When Sc2InAlN4 (R-3m) (-1% uniaxial strain along [0001]) is calculated with HLE17, the computed lowest direct bandgap is 2.572 eV.
When ThCdF6 (#225) is calculated with HSE06, the bulk modulus B is 63 GPa.
We ran r2SCAN+D3(BJ) on Hf2CdMgO6 (#38) (remark: doubtful: the cell and its end members may not have kept one structure) and found that its alloy formation enthalpy from the Cmcm parent compounds CdHfO3 and MgHfO3 is 8.195 meV per atom.
We ran PBEsol on TaW2Ti (Imm2) (on the lattice of TaW2Mo) (remark: without LO-TO splitting) and found that its maximum zone-center phonon frequency (no LO-TO splitting) is 269 cm^-1.